Simulation summary

With DFT (r2SCAN), we obtain for cleavage fracture on (100) planes in cubic TiN in Fm-3m, cubic (remark: this method missed its lab check; leaves out plastic flow and lattice trapping) a Griffith mode-I fracture toughness of 1.27 MPa m^0.5.
With DFT (r2SCAN), we obtain for cleavage fracture on (11-20) planes in hexagonal WC in P-6m2, hexagonal (WC-type structure) (remark: this method missed its lab check; r2SCAN probably overstates the clean faces' magnetism; leaves out plastic flow and lattice trapping) a Griffith mode-I fracture toughness (lowest over the crack front's directions) of 2.30 MPa m^0.5 and a Griffith mode-I fracture toughness (highest over the crack front's directions) of 2.45 MPa m^0.5.
With DFT (r2SCAN), we obtain for cleavage fracture on (100) planes in cubic Mo in Im-3m, cubic (remark: this method missed its lab check; r2SCAN probably overstates the clean faces' magnetism; leaves out plastic flow and lattice trapping) a Griffith mode-I fracture toughness (lowest over the crack front's directions) of 1.57 MPa m^0.5 and a Griffith mode-I fracture toughness (highest over the crack front's directions) of 1.58 MPa m^0.5.
Calculations on cleavage fracture on (01-12) planes in rhombohedral Al2O3 in R-3c, rhombohedral (corundum-type structure) with DFT (r2SCAN) (remark: this method missed its lab check; leaves out plastic flow and lattice trapping) yield a Griffith mode-I fracture toughness (lowest over the crack front's directions) of 1.29 MPa m^0.5 and a Griffith mode-I fracture toughness (highest over the crack front's directions) of 1.30 MPa m^0.5.